Si4O5N2 (amorphous), reaction Si-N + HF → Si-F + H-N of one molecule with one Si-N bond, at one 1.73 Å bond picked as typical, with the attacked Si bonded to 2 O and 2 N, and the leaving N to 3 Si at angles of 107° and 129° to the bond, at the transition state
functional: r2SCAN+rVV10
remark: a learned potential made the glass; the attacked bond doesn't fully break
partial charge of the attacked silicon from Bader analysis: 3.19 e
net Bader charge on the departing N: -2.19 e
atoms-in-molecules (AIM) net charge of the molecule's fluorine: -0.78 e
net Bader charge on the transferring H: 0.58 e

the reaction CO2* → CO* + O* on N/Ti-terminated TiN(100)
functional: harmonic transition-state theory on rev-vdW-DF2
remark: this method missed its lab check on barriers
log10 kf(200 °C) in s⁻¹: 7.9
log10 kf(300 °C) in s⁻¹: 9.1
log10 kf(400 °C) in s⁻¹: 9.9
log₁₀(k_−1/s⁻¹), reverse step, per site with θ = 1 for each reacting adsorbate, T = 300 °C: 8.3
log10 of the reactive sticking coefficient at 300 °C: -0.5